Simulation summary

Calculations on monoclinic Mg₂Ga₃AlO₈ [C2/m, #12] with DFT (LDA) yield a theoretical largest spacing between adjacent energy levels near the Fermi level of 2.944 eV and a theoretical E_LUMO − E_HOMO of 2.944 eV.

Calculations on monoclinic MnSe₂O₅ (001) [C2/c, #15] (10.2 Å slab) with r2SCAN+rVV10 yield a total magnetic moment per atom of 0.62 μB per atom.

With DFT (r2SCAN), we obtain for Ga substituting for Al (site 1 of 2) in Al4Hf2ZrC6 [R-3m] (1 in 16) a cell parameter a of 3.323 Å, a unit-cell parameter c of 49.00 Å, an average nearest-neighbor distance at the 4-coordinate dopant site of 2.102 Å and a volumetric strain based on volume per atom of 0.137 %.

Calculations on Cd substituting for Al (9-fold site) in Ti6Rh7Al16 [Fm-3m] (1 in 16) with DFT (r2SCAN) yield a DOS within ~0.4 eV of E_F of 0.576 states/eV per atom.

With DFT (PBEsol), we obtain for monoclinic MgCd₃Hg₄Se₈ [C2, #5] an E_form of -0.41 eV atom⁻¹.

Calculations on CaCl2-type PtO₂ (100) (11.2 Å slab) with DFT (PBEsol) yield a WF of 6.70 eV.

With PBEsol+DMFT, we obtain for orthorhombic Ta₃Nb₄N₇ [Amm2, #38] a largest local d moment surviving at long times in the paramagnet of 0.045 μB and a maximum short-time (τ = 0) d-shell moment of 1.570 μB.

With hybrid DFT (HSE06), we obtain for Zr incorporated on the Ti sublattice (8-fold site) in hexagonal Ti₅NiSb₃ [P6₃/mcm, #193] (1 out of 20) a DOS within ~0.4 eV of E_F of 0.458 states/eV per atom.

Calculations on orthorhombic Hf₄Cu₄Sn₂Si₂As₃P [Fmm2, #42] with DFT (r2SCAN) yield a crystal density of 9.412 g/cm³, an average nearest-neighbour interatomic distance of 2.586 Å, a cell parameter a of 7.468 Å, a cell length b of 7.469 Å, a unit-cell parameter c of 19.20 Å and an average distance d_avg from As to the 8 nearest atoms of 2.653 Å.

Calculations on orthorhombic RbSnCl₃ (010) [Amm2, #38] (15.2 Å slab) with rev-vdW-DF2 (remark: doubtful: the cells may differ in a second way, such as a distortion that only some of them made, so their differences needn't come from the stated change) yield an ionization potential of 5.41 eV.

Calculations on a neutral Sn monovacancy (4-fold site) in rhombohedral Pd₂Sn₄Sb [R3̄m, #166] (pure-element reservoirs, 28-atom supercell) with OFR2 (remark: doubtful: it includes the strain energy of another functional's geometry) yield a ΔE_f of 0.89 eV.

With DFT (LDA), we obtain for ScZrCoGe2 [C2/m] a DOS within ~0.4 eV of E_F of 0.640 states/eV per atom.

Calculations on a neutral O monovacancy (next to 2 Cd and 2 Zn) in orthorhombic CdZnO₂ [Cmmm, #65] (pure-element reservoirs, 32-atom supercell) with DFT (LDA) (remark: doubtful: it includes the strain energy of another functional's geometry) yield a ΔE_f of 3.27 eV.

With hybrid DFT (HSE06), we obtain for orthorhombic ZrMoGe (100) [Pnma, #62] (14.0 Å slab) (remark: doubtful: it includes the strain energy of another functional's geometry) a γ_surf of 2.90 J m-2.

With MS-B86bl, we obtain for monoclinic W₂Mo₂NbCrC₆ [Cm, #8] a DOS within ~0.4 eV of E_F of 0.340 states/eV per atom and a ΔE_mix vs. Amm2 WMoCrC₃ and Amm2 WMoNbC₃ of 0.771 meV/atom.

Calculations on tetragonal Hf₂ZnIn (110) [P4/mmm, #123] (10.7 Å slab) with hybrid DFT (HSE06) yield a theoretical band gap of 0.00 eV.